Calculated properties

| Crystal | Space group | Case | Theory | Remark | Result |
|---|---|---|---|---|---|
| cubic cobalt monosilicide | P2_13 | freestanding 0.76-nm-thick (111)-oriented thin film, 12-layer film with dissimilar terminations: Co on top, cut 0.71 Å above the Si layer below it, 3 Cl/nm² adsorbed as an ordered layer on the top surface | PBEsol on rescaled r2SCAN geometries | functionals differ widely on its moments | largest atomic magnetic moment 0.52 μB; lowest atomic magnetic moment (negative if opposed to the largest) -0.07 μB; net sum of the atomic magnetic moments (per 25-atom cell) 2.74 μB |
| bare monoclinic HfO2(-111) | - | reaction Si2Cl6 → SiCl3* + SiCl3* (dissociative adsorption; SiCl3 = trichlorosilyl), 1.31 nm² cell | r2SCAN+rVV10 | - | zero-point correction to the reaction energy (from the separated reactants to the product) 0.04 eV |
| C diffusion along the Σ27 (115)[1-10] symmetric tilt grain boundary in fcc Cu | - | - | RPBE | the same calculation in r2SCAN missed its lab check | migration barrier of the interstitial C (along [1-10]) 0.34 eV; migration barrier of the interstitial C (along [55-2]) 1.33 eV |
| bare (110) surface of rutile SnO2 | - | etch step CF4(g) → CF3 (on 1 O) + F (on 1 Sn) (CF4 breaking its C-F bond), 1.29 nm² slab model | transition-state theory on HSE06-D3(BJ)//r2SCAN+rVV10 | not checked against measurements; sensitive to the slab's thickness | log10 of the rate of crossing the barrier in s⁻¹ (from the gas at 1 Torr, per free site, 25 °C) -28.8; log10 of the rate of crossing the barrier in s⁻¹ (from the gas at 1 Torr, per free site, 250 °C) -15.4; log10 of the rate of crossing the barrier in s⁻¹ (from the gas at 1 Torr, per free site, 600 °C) -8.1; log10 of the rate constant of crossing the barrier in s⁻¹ (from the adsorbed state, 25 °C) -23.3; log10 of the rate constant of crossing the barrier in s⁻¹ (from the adsorbed state, 250 °C) -8.1; log10 of the rate constant of crossing the barrier in s⁻¹ (from the adsorbed state, 600 °C) 0.1 |
| Y at an Ru site in a-Ru37Ta37N26 | - | mean of the per-site values | PBEsol on r2SCAN geometries | not checked against measurements; a learned potential made the glass; only 2 sites gave a value | substitution energy (against bulk Y and bulk Ru) 0.45 eV |
| monoclinic zirconia | P2_1/c | As dopant on an O site, O site surrounded by 4 Zr atoms averaging 2.21 Å away, m_tot(q = +4) = 1 μB, m_tot(q = +3) = 0 μB | HSE06 | it has rearranged away from the named sites; one charge is never the lowest (negative U); the host also self-traps holes; such values missed their lab check | emission width at 0 K (hole capture at charge +3) 0.49 eV |
| zinc-blende Si0.5Ge0.5 | F-43m | Mn interstitial, ordered alloy, paramagnetic S = 3/2 centre, net charge 0, ~C3v | PBEsol on HSE06 geometries | the ground state is unsure | net spin on all the Ge atoms -0.01 electrons; net spin on all the Mn atoms 2.89 electrons; net spin on all the Si atoms 0.11 electrons |
| SiO2 on the polar faces of GaN | - | O atom (bonded to 2 Si at 1.56 to 1.71 Å with an angle of 144°; 2.3 Å from the defect's centre; 4.7 Å into the amorphous SiO2 from the interface at the N face (000-1) of GaN) at an O vacancy (charge +2; 4.1 Å into the amorphous SiO2 from the interface at the N face (000-1) of GaN) in a stack | HSE06 ΔSCF | atoms' shifts narrowly missed their lab check; one small model of the interface | core-level O 1s binding-energy shift (relative to the mean line inside the amorphous SiO2 without the defect) 2.91 eV |